Simulation summary

| Formula | Symmetry | Method | Theoretical offset of the absorption onset above the band gap [eV] | Photon energy at which the direct absorption coefficient reaches 10 μm⁻¹ [eV] | Optical absorption coefficient for vertical transitions at a wavelength of 589 nm [per μm] | Ideal solar cell efficiency η (thickness L = 0.5 μm, direct absorption) [%] |
|---|---|---|---|---|---|---|
| LaP5 | P21/m | r²SCAN shifted to the HSE06 gap | 0.93 | 2.16 | 8.5 | 5.2 |
| tetragonal Tl$_{2}$OsBr$_{6}$ | I4/mmm, No. 139 | r²SCAN+rVV10 shifted to the HSE06 gap | 0.26 | 2.44 | 1.4 | 17.1 |
| triclinic C$_{24}$H$_{16}$FeN$_{10}$Se$_{2}$ | P$\bar{1}$, No. 2 | r²SCAN+rVV10 shifted to the HSE06 gap | 0.08 | 2.80 | 0.00 | 11.4 |
| SnS2 | R-3m | r²SCAN+rVV10 shifted to the HSE06 gap | 0.44 | 3.14 | 0.00 | 7.4 |
| Na3Pu4O12 | P-1 | r²SCAN shifted to the HSE06 gap | 0.19 | 2.95 | 0.00 | 14.8 |
| monoclinic CoMnO$_{4}$ | C2/c, No. 15 | r²SCAN+U shifted to the HSE06 gap | 0.15 | 3.11 | 0.00 | 8.3 |
| triclinic MgMn$_{4}$Si$_{8}$O$_{22}$ | P1, No. 1 | r²SCAN+U shifted to the HSE06 gap | 0.00 | 2.22 | 0.00 | 12.4 |
| hexagonal Li$_{8}$CrS$_{6}$ | P6$_{3}$cm, No. 185 | r²SCAN shifted to the HSE06 gap | 0.01 | 2.55 | 0.00 | 15.1 |
| monoclinic LiAg2US4 | P2/m | r²SCAN shifted to the HSE06 gap | 0.12 | 2.01 | 15 | 27.5 |
| monoclinic Mg$_{2}$CrNb$_{2}$O$_{8}$ | C2/c, No. 15 | r²SCAN+U shifted to the HSE06 gap | 0.05 | 2.16 | 4.6 | 25.6 |
| Cs2PSe5 | P-1 | r²SCAN+rVV10 shifted to the HSE06 gap | 0.13 | 3.01 | 0.00 | 12.5 |
| orthorhombic NiGeS$_{3}$ | Amm2, No. 38 | r²SCAN+rVV10 shifted to the HSE06 gap | 0.31 | 3.22 | 0.00 | 12.0 |